{"compound": "aluminium nitride (AlN)", "system": "boron-for-aluminum substitution next to a hafnium-for-aluminum substitution (B_Al–Hf_Al), net charge -1 e", "method": "r2SCAN", "remark": "the ground state's spin is unsure", "Bader charge on a single N atom at 3.1 Å from the defect centre [e]": -2.40, "Bader charge on a single N atom at 3.3 Å from the defect centre [e]": -2.28, "Bader charge on a single N atom at 3.4 Å from the defect centre [e]": -2.40, "2-atom average of the Al net atomic charge (Bader) at 3.4 Å from the defect center [e]": 2.40, "Bader charge on a single N atom at 3.8 Å from the defect centre [e]": -2.40, "Bader charge on a single N atom at 3.9 Å from the defect centre [e]": -2.31}
{"compound": "gaseous Nb(SiMe3)F4⁻", "system": "doublet, anion of: tetrafluoro(trimethylsilyl)niobium", "method": "ωB97X-D3(BJ)", "zero-point vibrational energy (ZPVE) [eV]": 3.234}
{"compound": "one Cl atom on free-standing monolayer h-BN with a single N vacancy", "system": "the relaxed defect's two sides differ, and one is called the upper, where it lands from above", "method": "r²SCAN+rVV10", "theoretical E_gap(Γ) for a sheet supercell of 71 atoms [eV]": 4.28}
{"compound": "amorphous HfAl2O5", "system": "reaction Al-O + H2 → Al-H + H-O of one molecule with one Al-O bond, at one 1.73 Å bond picked for a low product, with the attacked Al bonded to 4 O, and the leaving O to 3 Al at angles of 116° and 125° to the bond", "method": "r²SCAN on r²SCAN+rVV10 geometries", "remark": "the same calculation in r2SCAN+rVV10 missed its lab check on reaction energies; a learned potential made the glass; other bonds change too; the search is unsure in glasses with a metal; the attacked bond doesn't fully break", "reaction energy relative to the gas-phase molecule and the pristine glass (negative = exothermic) [eV]": 0.73}
{"compound": "3C-carborundum", "space_group": "F-43m", "system": "migration of the S_Si–V_Si pair, path: the lowest for long-range travel, charge 0", "method": "HSE06", "remark": "not checked against measurements", "migration energy barrier [eV]": 4.73, "pressure derivative of the migration barrier, dE_m/dP [Å^3]": 1.3, "biaxial strain sensitivity of the activation energy for migration, (001) plane, tension positive, signed minimum over orientations [meV/%]": -145, "highest slope of migration energy vs. tensile biaxial strain in the (001) plane among hop orientations [meV/%]": 211, "smallest signed change in migration barrier per unit tensile strain over all orientations, uniaxial stress along [110] [meV/%]": -89, "largest (most positive) strain coefficient of the migration energy among orientations, under uniaxial tension along [110] [meV/%]": 166}
{"compound": "In–As bond-breaking step in the wet etching of InAs (modeled by the In(OH)2(H2O)-AsH2 cluster) by CH3COOH(aq)", "system": "with 3 extra explicit water molecules and 1 M etchant, route where the new group first attaches to the metal", "method": "r²SCAN-D4/SMD//B3LYP-D4", "remark": "this method missed its lab check; includes the metal's uptake of water; the metal may hold too few waters", "free energy of the pre-reaction complex with respect to the isolated reactants at 25 °C [kJ mol⁻¹]": -31.2, "ΔG‡(TS1) vs. separated reactants (In–O formation, 25 °C) [kJ mol⁻¹]": -20.0, "Gibbs energy ΔG of the In–As bond-breaking transition state TS3 at 25 °C referenced to infinitely separated reactants [kJ mol⁻¹]": 4.2}
{"compound": "Sn–O bond scission in Sn(OH)-OSnOH, a molecular model of SnO, via acidic hydrolysis with H3O⁺ in water", "system": "3 more waters included explicitly, 1 mol dm⁻³ etchant, proceeds by hydrolysis", "method": "LC-ωPBE-D3(BJ)/SMD//B3LYP-D4", "remark": "this method missed its lab check; the change with temperature is unreliable; rough, as its top isn't a saddle; the metal has fewer neighbors than in many solids, so may react far more easily than its film; the metal may hold too few waters; ωB97M-V's barriers on metals are below measured ones; forms with a further bridge, which can be much lower, were left out", "log10(k_Eyring/s⁻¹) per bond at 80 °C with 1 mol/L etchant": 7.4, "log10(k_Eyring/s⁻¹) per bond at 160 °C with 1 mol/L etchant": 8.4}
{"compound": "o-hafnium(IV) oxide", "space_group": "Pca2_1", "system": "magnesium-for-hafnium substitution next to a tantalum-for-hafnium substitution (Mg_Hf–Ta_Hf), charge 0, spin 1/2, about C1 symmetry, nucleus: Hf with 7 O at 2.01 to 2.24 Å, 2.24 Å from the atom with the most spin", "method": "HSE06", "remark": "this charge is never the stable one; the electron may be partly the host's own; the isotropic part lacks core polarization", "A_iso(¹⁷⁷Hf) [MHz]": -15.7, "dipolar ¹⁷⁷Hf hyperfine coupling constant T (A∥ = a_iso + 2T) [MHz]": -0.73}
{"compound": "nickel (Ni)", "space_group": "Fm-3m", "system": "kink in the close-packed type-B ledge, whose riser is a triangular microfacet, on the (111) surface, from the unreconstructed (13 15 7) vicinal surface, kink spacing 8.6 Å, terrace width 7.1 Å", "method": "PBEsol", "remark": "the same calculation in r2SCAN+rVV10 missed its lab check", "kink energy [meV]": 225, "average thermal kink spacing estimated at 25 °C for non-interacting kinks [nm]": 790, "average thermal kink spacing estimated at 200 °C for non-interacting kinks [nm]": 31, "average thermal kink spacing estimated at 400 °C for non-interacting kinks [nm]": 6.2}
{"compound": "amorphous Ga-Zn oxide (Ga:Zn = 2:1)", "system": "Zn atom (bonded to 4 O; 2.33 Å from the defect) at interstitial H (charge -1; as a hydroxyl; nearest metals Zn at 2.3 Å, Ga at 2.4 Å, Ga at 2.5 Å, Zn at 2.6 Å and Ga at 3.3 Å)", "method": "r2SCAN", "remark": "not checked against measurements; a learned potential made the glass; it may ionize in a larger cell; metals trap two of the electrons; without the cell's charged background, about 0.2 eV higher per unit of positive charge; with the core hole its sign may differ", "Zn 1s binding energy shift without final-state effects, relative to the Zn average in the defect-free film [eV]": 0.07, "ΔEB(Zn 1s, initial state) with respect to the same site in the defect-free cell [eV]": -0.34}
{"compound": "Si-terminated NiSi2(111) with F at the transition state for inward diffusion", "system": "adsorbed fluorine at 9.8 atoms per nm² (5 per cell), only the most loosely bound atom going subsurface, between its most favorable sites on the surface and at most 2.58 Å below it", "method": "rev-vdW-DF2", "remark": "the saddle leads to a state with another adatom moved", "magnitude of the largest host-atom displacement from all F in the simulation cell [Å]": 1.63, "lattice distortion energy of the host per cell, induced by all F atoms together [eV]": 2.38}
{"compound": "gallium mononitride (GaN)", "system": "arsenic-for-nitrogen substitution next to an iron-for-gallium substitution (As_N–Fe_Ga), charge -1, spin 2, about C1 symmetry, nucleus: Ga with 4 N at 1.90 to 1.96 Å, 3.27 Å from the atom with the most spin", "method": "DD-PBE0 on HSE06 geometries", "remark": "the isotropic part lacks core polarization", "isotropic hyperfine parameter a(⁶⁹Ga) [MHz]": 9.62, "⁶⁹Ga anisotropic hyperfine parameter b (A∥ = a + 2b) [MHz]": 0.70}
{"compound": "a-InZnO (In:Zn = 5:1)", "system": "O atom (bonded to 3 In and 1 Zn; 1.63 Å from the defect) at an O vacancy holding two H (charge 0; as two H on metals; the missing O was bonded to 3 In; nearest metals In at 1.8 Å, In at 2.3 Å, In at 2.4 Å, In at 3.1 Å and In at 3.3 Å)", "method": "HSE06 on r²SCAN geometries", "remark": "such values missed their lab check; a learned potential made the glass", "nuclear quadrupole coupling constant C_Q of ¹⁷O [MHz]": -2.48}
{"compound": "breaking of the Hf-O bond in a cluster model of HfO2, Hf(OH)3-OHf(OH)3, on reaction with H2PO4⁻ in the aqueous phase", "system": "with 3 extra explicit water molecules and 1 M etchant, route where the new group first attaches to the metal", "method": "PBE0-D3(BJ)/SMD//B3LYP-D4", "remark": "this method missed its lab check; includes the metal's uptake of water; the metal may hold too few waters; forms with a further bridge, which can be much lower, were left out", "free energy of the pre-reaction complex with respect to the isolated reactants at 25 °C [kJ mol⁻¹]": -77.8, "ΔG‡(TS1) vs. separated reactants (Hf–O formation, 25 °C) [kJ mol⁻¹]": -69.3, "ΔG of the intermediate vs. separated reactants (bond intact, new ligand other than H2O on the metal, 25 °C) [kJ mol⁻¹]": -117.7, "Gibbs free energy of TS2 (Hf–O bond cleavage with H transfer) relative to the separated reactants at 25 °C [kJ mol⁻¹]": -79.9, "free energy of the product complex with respect to the isolated reactants at 25 °C [kJ mol⁻¹]": -89.0}
{"compound": "ZrO2 (polar orthorhombic Pca2₁) doped with La on 6.25% of the cation sublattice and charge-balanced by vacancies on 1.56% of O sites", "system": "Zr30La2O63 SQS (one configuration), (001) film strained biaxially by +1%, collective polarization reversal, o-t-o path", "method": "r2SCAN", "remark": "the same calculation in r2SCAN+rVV10 missed its lab check; the tetragonal structure is distorted; real films switch at far lower fields", "forward intrinsic coercive field (maximum-slope estimate from the switching path) [MV/cm]": 13.1, "intrinsic coercive field from max. dE/dP along the path, backward switching [MV/cm]": 6.9}
{"compound": "SiO2/Si(111) interface with a nearby oxygen vacancy", "system": "in a-SiO2 5.3 Å from interface 1, at a site bound to 2 Si, Fermi energy at the Si valence-band edge, against the isolated O2 molecule", "method": "r2SCAN", "remark": "one site in one model; not checked against measurements", "formation energy (q = 0) [eV]": 5.78}
{"compound": "In-Ga-Zn oxide (amorphous, 2:1:3 metal atomic ratio)", "system": "H atom (of a hydroxyl; nearest O at 0.972 and 2.11 Å; its O has Ga at 2.04 Å (which has 5 O), Zn at 2.17 Å (6 O), In at 2.36 Å (5 O)) at interstitial H (charge +1; as a hydroxyl; nearest metals Ga at 2.5 Å, In at 2.5 Å, Ga at 2.8 Å, Zn at 2.9 Å and In at 2.9 Å)", "method": "LAK on r²SCAN geometries", "remark": "such values missed their lab check, which had only other elements; a learned potential made the glass", "²H quadrupole coupling C_Q (eQV_zz/h) [MHz]": 0.276, "asymmetry parameter of the nuclear quadrupole interaction": 0.07}
{"compound": "dinickel silicide (Ni2Si)", "space_group": "Pnma", "system": "free-standing [100] NW (diameter 0.64 nm), wire stoichiometry Ni10Si5, 15 atoms in the 1D unit cell, temperature 300 K, axial current flow", "method": "PBEsol on rescaled r²SCAN geometries", "remark": "not checked against measurements; partly reconstructed from the ideal cut; functionals differ widely on its moments", "ballistic conductance G with a rigid -0.2 eV shift of the Fermi level [G₀]": 2.09, "ballistic conductance G with a rigid -0.1 eV shift of the Fermi level [G₀]": 1.38, "ballistic conductance G with a rigid +0.1 eV shift of the Fermi level [G₀]": 2.68, "ballistic conductance G with a rigid +0.2 eV shift of the Fermi level [G₀]": 2.99}
{"compound": "CHC(O)O(ads) → CC(O)O(ads) + H(ads) on the Ir(100) surface", "method": "r²SCAN+rVV10//rev-vdW-DF2", "remark": "not checked against measurements", "reaction energy E_rxn, non-interacting separate adsorbates [eV]": 0.23}
{"compound": "a-InGaO (In:Ga = 3:1)", "system": "O atom (bonded to 2 In and 1 Ga; 2.50 Å from the defect) at interstitial H (charge -1; as a hydroxyl; nearest metals In at 2.5 Å, Ga at 2.7 Å, In at 2.8 Å, In at 2.8 Å and In at 3.1 Å)", "method": "HSE06 on r²SCAN geometries", "remark": "such values missed their lab check; a learned potential made the glass; metals trap two of the electrons, and in HSE06 such forms are almost never as stable as charge +1", "nuclear quadrupole coupling constant C_Q of ¹⁷O [MHz]": 4.34}
{"compound": "Si(110) with one H on every top Si atom and 3.2 per nm² of further H added", "system": "recoil ejection of SiH3 from the surface, recoil: 4.1 eV to whole SiH3, direction: outward normal, surface attachment: 1 Si-Si bond, depth of group's Si below highest atom: 0.91 Å, cell: 1.25 nm², temperature: 0 K, one trajectory", "method": "r²SCAN molecular dynamics", "largest force drawing SiH3 back toward the surface [eV/Å]": 1.97, "height gain of the SiH3 at peak restoring force [Å]": 0.73, "polar ejection angle θ of SiH3 at the moment of escape [degrees]": 35, "E∥ of SiH3 as it clears the surface [eV]": 0.15, "ro-vibrational KE of SiH3 upon detachment from the surface [eV]": 0.00, "total kinetic energy of the slab atoms at the moment the SiH3 comes clear [eV]": 0.34}
{"compound": "amorphous SiO2 surface carrying 4.1 × 10¹⁴ OH/cm²", "system": "band of the C-C stretch of CH bonded to two C and Hf (one mode per cell) at the reacting site before the step O-H* + (O)2Hf(C5H5)(NMe2)* → (O)3Hf(C5H5)* + HNMe2 (earlier: HfCp(NMe2)3 binds at O-H and loses NMe2 as HNMe2, then the grafted group loses NMe2 as HNMe2 to another O-H), 1.5 nm² supercell", "method": "PBEsol", "remark": "not checked against measurements; one small patch, and a learned potential made the glass", "out-of-plane IR intensity per cell [km/mol]": 0.0}
{"compound": "gallium monoarsenide (GaAs)", "system": "boron-for-gallium substitution next to an oxygen-for-arsenic substitution (B_Ga–O_As), charge +1, Cs symmetry, local vibrational mode: the 4th highest of 4", "method": "r2SCAN", "remark": "the structure may be metastable in r2SCAN", "ν_harm(¹⁸O) − ν_harm(¹⁶O) for isotopic substitution of the defect O [cm^-1]": -6.4, "¹¹B→¹⁰B isotope shift of the harmonic frequency for the defect's B atom [cm^-1]": 9.3}
{"compound": "the gas-phase abstraction SiH(N(CH3)2)3 + Br → SiH(N(CH2)(CH3))(N(CH3)2)2 + HBr", "method": "PW6B95-D3(BJ)//ωB97X-D3(BJ)", "molar reaction enthalpy ΔrH at T = 298 K [kJ mol⁻¹]": 11.8}